[r2SCAN meta-GGA] SrLa2WO7 (#14): 5d-projected electron count per La site in the occupied bands = 1.1, band center ε_5d − E_VBM of occupied La states = -2.25 eV, 4f-projected electron count per La site in the occupied bands = 0.2, band center ε_4f − E_VBM of occupied La states = -1.22 eV, 5d-projected electron count per W site in the occupied bands = 3.0, band center ε_5d − E_VBM of occupied W states = -4.13 eV
[r2SCAN meta-GGA] LaCuAl2 (#63): elastic stiffness C11 = 117 GPa, elastic stiffness C12 = 69.9 GPa, elastic stiffness C13 = 38.8 GPa, elastic stiffness C22 = 118 GPa, elastic stiffness C23 = 52.5 GPa, elastic stiffness C33 = 161 GPa
[r2SCAN meta-GGA] TlNi2S3 (R-3m): hole eff. mass (ab plane) = 1.8 m₀, c-axis hole mass m_h,c = 4.4 m₀
[r2SCAN meta-GGA] LaYFe2Si4 (#6): largest sphere-integrated spin magnetic moment = 1.62 μB
[r2SCAN meta-GGA] Ti3V2Ga3 (#193): largest sphere-integrated spin magnetic moment = 1.29 μB, total energy of the lowest non-AM ordering minus that of the lowest AM ordering = -28 meV per magnetic atom
[r²SCAN+U] MgCrSi2O6 (#15): Cr quadrupolar coupling magnitude = 29.7 MHz, maximum chromium nuclear quadrupole resonance (NQR) frequency = 14.9 MHz, electric field gradient (EFG) V_zz at silicon nuclei = -3.86 ×10²¹ V/m², asymmetry parameter of the electric field gradient at Si = 0.46
[r²SCAN+U] Cu2PdO4 (#12): 3d-projected electron count per Cu site in the occupied bands = 9.2, band center ε_3d − E_VBM of occupied Cu states = -4.17 eV, 4d-projected electron count per Pd site in the occupied bands = 7.9, band center ε_4d − E_VBM of occupied Pd states = -4.46 eV, 2p-projected electron count per O site in the occupied bands = 5.0, band center ε_2p − E_VBM of occupied O states = -4.08 eV
[r2SCAN meta-GGA] NbPt5 (Cmmm): interband ε_2 at 3 eV = 24, interband ε_2 at 5 eV = 7.2
[r²SCAN+rVV10] CoRuS2 (#115): shear elastic modulus = 38.4 GPa, modulus of elasticity = 95.4 GPa, Poisson's ratio = 0.24, volumetric mass density = 5.54 g cm⁻³, B = 40.1 GPa, universal anisotropic index = 6.7
[r2SCAN meta-GGA] Ba2PdZn3Sn4 (#115): R at λ = 450 nm = 53 %, R at λ = 550 nm = 56 %, R at λ = 633 nm = 51 %, R at λ = 650 nm = 51 %
[r2SCAN meta-GGA] CrRh6Pd (#123): elastic stiffness C11 = 365 GPa, elastic stiffness C12 = 180 GPa, elastic stiffness C13 = 171 GPa, elastic stiffness C33 = 372 GPa, elastic stiffness C44 = 165 GPa, elastic stiffness C66 = 179 GPa
[r2SCAN meta-GGA] AgAsSeS (#6): ratio of bulk to shear moduli (K/G) = 2.80, longitudinal sound velocity v_L = 3.31 km s⁻¹, transverse speed of sound = 1.63 km s⁻¹, mean acoustic wave velocity = 1.83 km s⁻¹, Debye temperature = 193 K, minimal lattice thermal conductivity (k_min) = 0.46 W/(m K)
[r²SCAN+rVV10] Bi2Cu2ScO4Se2 (#139): ω_p = 1.88 eV, rms electron group velocity at E_F = 3.45 ×10⁵ m/s, ρ_0 × λ = 49.0 ×10⁻¹⁶ Ω m², minimum unscreened plasma frequency = 0.47 eV, maximum plasma energy ħω_p = 2.28 eV, ρλ along the most favorable axis = 33.4 ×10⁻¹⁶ Ω m²
[r²SCAN+rVV10] CsRbReS4 (#11): d_NN(Re–S) = 2.17 angstrom, d_NN(Rb–S) = 3.28 angstrom, d_NN(Cs–S) = 3.52 angstrom
[r2SCAN meta-GGA] TiCu2 (#63): Néel temperature = 193 K, T_MF = 372 K, Weiss constant θ = 218 K, energy span of the magnon dispersion = 523 meV, maximum magnon velocity = 47 km s⁻¹, lowest spin-wave speed c_min = 27 km s⁻¹
[r2SCAN meta-GGA] Y2NiSn6 (#65): Bader volume averaged over Y sites = 17.2 Å3, Bader volume averaged over Ni sites = 15.0 Å3, Bader volume averaged over Sn sites = 28.1 Å3